Calculated properties

Within r2SCAN+rVV10, the initially bare rutile SnO2(110) surface at HF coverage of 1.6 nm⁻² (1.29 nm² cell) (remark: sensitive to the slab's thickness) is found to have an avg. Bader partial charge, added H on 1 O of 0.64 e and an average H–O bond length of added H bonded to 1 O of 0.976 Å. H-covered Rh(100) at a coverage of 0.9 H atoms/nm², starting from the clean surface (1.15 nm² cell) was studied in r2SCAN+rVV10 (remark: its electronic state is in doubt), where its avg. Bader partial charge, added H on 2 Rh equals -0.18 e and its average H–Rh bond length of added H bonded to 2 Rh equals 1.752 Å. Within r2SCAN+rVV10, bare SrO-terminated tetragonal SrTiO3(001) after adsorption of 2.5 HCl per nm² (1.21 nm² cell) is found to have an avg. Bader partial charge, added H on 1 O of 0.58 e and an average H–O bond length of added H bonded to 1 O of 0.982 Å.